Computed values

Q: What does PBEsol+D3 give for Te<sub>3</sub>Se<sub>4</sub> (No. 12) (at 6 GPa)?
A: The DOS near E<sub>F</sub> (about ±0.2 eV) is 0.382 states/eV per atom.

Q: What does PET-OMat-S (machine-learned potential) give for MnFe2Pt2Ni5 (P4mm)?
A: The G<sub>H</sub> is 71.40 GPa, the aggregate Young's modulus Y (VRH) is 189.5 GPa, the C<sub>11</sub> is 297.1 GPa, the C<sub>12</sub> is 96.79 GPa, the C<sub>13</sub> is 157.4 GPa and the C<sub>33</sub> is 227.6 GPa.

Task: estimate the r2SCAN result for HfAg<sub>2</sub>BaSe<sub>4</sub> (No. 23).
Answer: bulk elastic modulus 33 GPa

Q: What does MACE-MPA-0 (machine-learned potential) give for RhCu3Al3 (R3m)?
A: The bulk elastic modulus is 117 GPa.